Q: What does TPSS give for AlGa2ScN4 [No. 65] (under biaxial strain of +1% in the (010) plane)?
A: The energy relative to the unstrained cell is 1.858 meV/atom and the mean in-plane stress, positive in tension is 3.268 GPa.

Q: What does MACE-MPA-0 (machine-learned potential) give for α-Sn [Fd-3m] (-1.2% biaxial strain in the (001) plane)?
A: The energy relative to the unstrained cell is 1.373 meV/atom and the mean in-plane stress, positive in tension is -0.516 GPa.

Q: What does GGA-PBEsol give for ZrLi2KCsSe4 [No. 3] (-3% axial strain along [100] at fixed cross-section)?
A: The energy relative to the unstrained cell is 3.259 meV/atom and the uniaxial stress, positive in tension is -1.217 GPa.

Task: estimate the PET-OMat-S (machine-learned potential) result for B4P3Sb [Amm2] (-0.75% uniaxial strain along [100]).
Answer: energy relative to the unstrained cell 0.637 meV/atom and uniaxial stress, positive in tension -2.052 GPa

Task: estimate the DFT-LDA result for CuBS2 [No. 122] (under biaxial strain of +2% in the (110) plane).
Answer: energy relative to the unstrained cell 9.029 meV/atom and mean in-plane stress, positive in tension 5.368 GPa

Task: estimate the r²SCAN result for Hf4SrBa3O12 [No. 38] (under biaxial strain of +2.4% in the (001) plane).
Answer: energy relative to the unstrained cell 16.05 meV/atom and mean in-plane stress, positive in tension 7.299 GPa

Task: estimate the DFT-LDA result for SiC [Imm2] (+1.5% biaxial strain in the (001) plane).
Answer: energy relative to the unstrained cell 7.763 meV/atom and mean in-plane stress, positive in tension 7.278 GPa

Task: estimate the SevenNet-0 (machine-learned potential) result for RbO2Cl [No. 63] (under biaxial strain of -0.5% in the (001) plane) (remark: doubtful: it relaxed to a cell whose proportions differ from the given one's by over 8%).
Answer: energy relative to the unstrained cell 0.091 meV/atom and mean in-plane stress, positive in tension -0.134 GPa

Q: What does GGA-PBEsol give for LiC2O2 [No. 12] (+2% biaxial (010) strain at constant perpendicular cell length)?
A: The energy relative to the unstrained cell is 2.989 meV/atom and the mean in-plane stress, positive in tension is 2.061 GPa.

Q: What does GGA-PBEsol give for chalcopyrite AgAlSe2 [I-42d] (+2% uniaxial strain along [001])?
A: The energy relative to the unstrained cell is 0.920 meV/atom and the uniaxial stress, positive in tension is 0.630 GPa.

Q: What does r²SCAN give for YHOSe [No. 11] (under biaxial strain of -1.5% in the (001) plane)?
A: The energy relative to the unstrained cell is 3.327 meV/atom and the mean in-plane stress, positive in tension is -2.143 GPa.

Task: estimate the SevenNet-l3i5 (machine-learned potential) result for MnTiBa2Se6 [No. 164] (under biaxial strain of +1.5% in the (0001) plane) (remark: not the ground state).
Answer: energy relative to the unstrained cell 2.383 meV/atom and mean in-plane stress, positive in tension 0.945 GPa

Task: estimate the r²SCAN result for CdCu2SiSTe2Se [No. 8] (+3.6% [100]/[010] shear strain).
Answer: energy relative to the unstrained cell 1.559 meV/atom and shear stress 0.574 GPa

Task: estimate the PET-MAD-S 1.6 (machine-learned potential) result for MoY6O12 [No. 148] (+3% uniaxial deformation along [11-20]).
Answer: energy relative to the unstrained cell 5.408 meV/atom and uniaxial stress, positive in tension 4.268 GPa

Q: What does MACE-MPA-0 (machine-learned potential) give for rhombohedral CuScO2 (+1.5% biaxial (11-20) strain at constant perpendicular cell length)?
A: The energy relative to the unstrained cell is 6.448 meV/atom and the mean in-plane stress, positive in tension is 5.060 GPa.

Task: estimate the r²SCAN result for RbCsH4N2 [No. 6] (under biaxial strain of -1.5% in the (001) plane).
Answer: energy relative to the unstrained cell 0.613 meV/atom and mean in-plane stress, positive in tension -0.406 GPa

Task: estimate the WC result for sphalerite ZnTe (+4.5% [001]/[110] shear strain).
Answer: energy relative to the unstrained cell 5.183 meV/atom and shear stress 1.287 GPa

Q: What does vdW-DF2 give for BC8 Si (under biaxial strain of -0.8% in the (001) plane)?
A: The energy relative to the unstrained cell is 1.570 meV/atom and the mean in-plane stress, positive in tension is -1.490 GPa.

Task: estimate the PET-OMAD-S+D3(BJ) (machine-learned potential) result for Lu4Ba3O9 [No. 155] (+1.8% [11-20]/[1-100] shear strain).
Answer: energy relative to the unstrained cell -0.342 meV/atom and shear stress 0.590 GPa

Q: What does r²SCAN give for Na2RbSbO4 [No. 121] (+3% biaxial (001) strain at constant perpendicular cell length)?
A: The energy relative to the unstrained cell is 10.59 meV/atom and the mean in-plane stress, positive in tension is 3.070 GPa.

Task: estimate the r²SCAN result for Ga2ZnSeSTe2 [No. 1] (under biaxial strain of -1% in the (100) plane).
Answer: energy relative to the unstrained cell 1.310 meV/atom and mean in-plane stress, positive in tension -0.797 GPa

Task: estimate the r²SCAN result for Ag2CdGeS4 [I-4] (+2.25% biaxial strain in the (001) plane).
Answer: energy relative to the unstrained cell 3.201 meV/atom and mean in-plane stress, positive in tension 0.976 GPa

Q: What does MS1 give for Ga2AlAg3O6 [No. 12] (+1% uniaxial deformation along [001])?
A: The energy relative to the unstrained cell is 0.795 meV/atom and the uniaxial stress, positive in tension is 2.405 GPa.

Q: What does r²SCAN give for MgCdO2 [R-3m] (+2% biaxial strain in the (0001) plane, other dimensions held)?
A: The energy relative to the unstrained cell is 9.056 meV/atom and the mean in-plane stress, positive in tension is 6.530 GPa.